DFT results

α-Al₂O₃ (R-3c), Sc replacing Al (Sc(Al)), -1 charge state, S = 1/2, symmetry close to C1 | r2SCAN on HSE06 geometries | spin population summed over all Al atoms: 0.07 electrons | spin population summed over all O atoms: 0.26 electrons | spin population summed over all Sc atoms: 0.66 electrons
wurtzite AlN (P63mc), Be on Al's site next to C on N's site, charge +1, spin 1/2, about Cs symmetry | PBEsol on HSE06 geometries (remark: this charge is never the stable one) | spin population summed over all Al atoms: 0.19 electrons | spin population summed over all Be atoms: 0.00 electrons | spin population summed over all C atoms: 0.50 electrons | spin population summed over all N atoms: 0.31 electrons